DFT results

According to GFN1-xTB (tight binding), Sn4GeSi3 in R3m (remark: without LO-TO splitting) has a highest Γ-point phonon frequency of 364 cm⁻¹.
At the DFT-HSE06 level, Ni2Y2Te in P-6m2 (-1% biaxial strain in the (0001) plane) (remark: without LO-TO splitting) shows a highest Γ-point phonon frequency of 246 cm⁻¹.
According to DFT-PBEsol, NaAlHfO4 in I-4 (remark: without LO-TO splitting) has a highest Γ-point phonon frequency of 839 cm⁻¹.
At the DFT-PBEsol level, Cu4PdSb in F-43m (+1.12% shear strain between [001] and [110]) (remark: without LO-TO splitting) shows a highest Γ-point phonon frequency of 336 cm⁻¹.